Relaxed structures from a DFT study of B on N's site in BN (F-43m)

They can include metastable forms, forms that only their symmetry keeps from distorting, and reference structures, such as a clean host or a free molecule. Many lattices were held, and may come from another functional. Learned potentials proposed many of the starting structures, and made any amorphous part.

A supercell with the defect (109 B and 107 N atoms, charge +4), relaxed in r2SCAN:
216
Lattice="0 10.8294 0 -10.8294 0 0 0 0 10.8294" pbc="T T T"
B -3.613 0 0.001
B -1.837 1.828 0.017
B -3.612 3.615 0.002
B -0.008 3.633 0.005
B -9.024 5.412 0.001
B -5.409 5.413 0.002
B -1.807 5.415 0
B -7.197 7.187 0.017
B -3.609 7.217 0
B -5.392 9.016 0.005
B -0.173 0.099 0.101
B -8.925 8.852 0.101
N -9.898 0.853 0.855
N -6.313 0.901 0.9
N -2.711 0.905 0.905
N -8.124 2.712 0.9
N -4.515 2.707 0.899
N -0.905 2.709 0.909
N -9.929 4.515 0.904
N -6.317 4.509 0.899
N -2.709 4.515 0.902
N -8.12 6.313 0.905
N -4.51 6.316 0.902
N -0.9 6.323 0.897
N -9.929 8.126 0.896
N -6.316 8.119 0.909
N -2.702 8.125 0.897
N -4.509 9.925 0.904
N -0.899 9.925 0.896
N -8.172 9.956 0.855
B -1.838 0.016 1.829
B -7.215 1.81 1.81
B -3.619 1.811 1.811
B -9.03 3.627 1.811
B -5.413 3.611 1.806
B -1.825 3.631 1.819
B -7.213 5.406 1.811
B -3.61 5.415 1.809
B -0.003 5.419 1.808
B -9.009 7.186 1.829
B -5.394 7.199 1.819
B -1.806 7.219 1.805
B -3.606 9.021 1.808
B -0.003 9.022 1.82
B -5.397 10.824 1.811
B -0.099 1.898 1.9
B -7.126 8.926 1.9
B -9.027 10.827 1.925
N -8.124 0.901 2.713
N -4.515 0.899 2.707
N -0.906 0.908 2.71
N -9.934 2.704 2.704
N -6.322 2.702 2.703
N -2.713 2.71 2.71
N -8.125 4.509 2.707
N -4.514 4.511 2.706
N -0.905 4.517 2.709
N -9.925 6.318 2.708
N -6.315 6.312 2.71
N -2.705 6.319 2.705
N -8.116 8.119 2.71
N -4.508 8.12 2.709
N -0.897 8.127 2.703
N -9.928 9.926 2.72
N -6.321 9.92 2.704
N -2.706 9.929 2.708
B -3.612 0.001 3.615
B -0.009 0.005 3.634
B -9.03 1.812 3.628
B -5.413 1.806 3.611
B -1.825 1.819 3.631
B -7.218 3.611 3.611
B -3.615 3.614 3.614
B -0.014 3.627 3.627
B -9.023 5.412 3.615
B -5.41 5.41 3.614
B -1.81 5.418 3.613
B -7.205 7.199 3.631
B -3.606 7.215 3.613
B -0.001 7.218 3.613
B -9.019 9.016 3.634
B -5.398 9.011 3.627
B -1.807 9.023 3.613
B -7.213 10.824 3.628
N -9.929 0.903 4.516
N -6.317 0.9 4.51
N -2.709 0.902 4.515
N -8.125 2.708 4.51
N -4.514 2.706 4.511
N -0.905 2.709 4.517
N -9.928 4.513 4.513
N -6.318 4.511 4.511
N -2.708 4.512 4.513
N -8.122 6.316 4.515
N -4.512 6.316 4.513
N -0.902 6.318 4.51
N -9.925 8.121 4.513
N -6.316 8.12 4.517
N -2.707 8.122 4.51
N -8.121 9.925 4.516
N -4.512 9.926 4.513
N -0.903 9.929 4.513
B -9.024 0.001 5.411
B -5.409 0.002 5.412
B -1.807 0 5.415
B -7.212 1.812 5.405
B -3.609 1.809 5.415
B -0.003 1.808 5.419
B -9.023 3.616 5.412
B -5.41 3.615 5.409
B -1.81 3.613 5.418
B -7.215 5.415 5.415
B -3.611 5.413 5.413
B -0.006 5.412 5.412
B -9.024 7.217 5.415
B -5.412 7.215 5.418
B -1.813 7.211 5.405
B -7.217 9.021 5.419
B -3.613 9.019 5.412
B -0.004 9.021 5.408
N -8.119 0.905 6.313
N -4.509 0.902 6.316
N -0.899 0.897 6.323
N -9.924 2.708 6.319
N -6.314 2.711 6.312
N -2.705 2.705 6.32
N -8.122 4.515 6.316
N -4.512 4.513 6.316
N -0.902 4.509 6.318
N -9.928 6.317 6.317
N -6.319 6.32 6.32
N -2.71 6.315 6.315
N -8.128 8.125 6.323
N -4.515 8.122 6.318
N -0.907 8.117 6.311
N -9.928 9.926 6.316
N -6.317 9.929 6.319
N -2.708 9.926 6.317
B -7.195 0.017 7.185
B -3.609 0 7.217
B -9.007 1.829 7.185
B -5.392 1.821 7.198
B -1.805 1.805 7.219
B -7.204 3.633 7.198
B -3.606 3.613 7.214
B -0.001 3.612 7.218
B -9.024 5.416 7.217
B -5.411 5.419 7.214
B -1.813 5.405 7.211
B -7.22 7.219 7.219
B -3.62 7.211 7.211
B -0.026 7.186 7.186
B -9.034 9.024 7.198
B -5.412 9.024 7.218
B -1.839 8.999 7.186
B 0 10.82 7.198
N -9.928 0.895 8.126
N -6.315 0.909 8.119
N -2.701 0.897 8.126
N -8.115 2.709 8.119
N -4.507 2.709 8.119
N -0.896 2.702 8.128
N -9.925 4.512 8.122
N -6.315 4.518 8.119
N -2.706 4.51 8.122
N -8.128 6.323 8.126
N -4.515 6.318 8.122
N -0.907 6.311 8.118
N -9.932 8.137 8.137
N -6.323 8.128 8.128
N -2.714 8.117 8.118
N -8.129 9.926 8.126
N -4.512 9.929 8.122
N -0.888 9.922 8.137
B -8.917 0.107 8.844
B -0.182 8.842 8.843
B -7.118 1.907 8.918
B -5.391 0.006 9.017
B -3.605 1.808 9.021
B -0.002 1.819 9.023
B -9.019 3.634 9.017
B -5.396 3.628 9.009
B -1.806 3.612 9.023
B -7.217 5.419 9.021
B -3.612 5.412 9.019
B -0.003 5.408 9.021
B -9.034 7.199 9.024
B -5.412 7.218 9.023
B -1.839 7.186 8.999
B -7.206 9.023 9.023
B -3.617 9.021 9.021
B -1.825 10.82 9.024
N -4.509 0.903 9.925
N -0.897 0.894 9.925
N -9.928 2.719 9.926
N -6.321 2.704 9.919
N -2.706 2.707 9.929
N -8.121 4.516 9.925
N -4.512 4.513 9.926
N -0.903 4.512 9.929
N -9.928 6.316 9.926
N -6.317 6.319 9.929
N -2.708 6.317 9.926
N -8.13 8.127 9.925
N -4.512 8.122 9.929
N -0.888 8.136 9.923
N -6.306 9.926 9.926
N -2.709 9.926 9.926
N -8.182 0.843 9.962
B -9.164 10.69 10.701
B -5.396 1.811 10.823
B -9.028 1.921 10.827
B -7.213 3.628 10.823
B -0.001 7.199 10.821
B -1.826 9.024 10.821
B -7.103 10.826 10.827
